Simulation summary

1. YFe4P12 (Im-3): r2SCAN λ_dip (reflectance) 480 nm, reflectivity at the dip 44 %
2. RuSc2 (I4/mmm): r2SCAN λ_dip (reflectance) 460 nm, reflectivity at the dip 41 %
3. WV2Si2 (P4/mbm): r2SCAN λ_dip (reflectance) 480 nm, reflectivity at the dip 44 %
4. BiPd2Cs (Pmmn): r2SCAN+rVV10 λ_dip (reflectance) 550 nm, reflectivity at the dip 35 %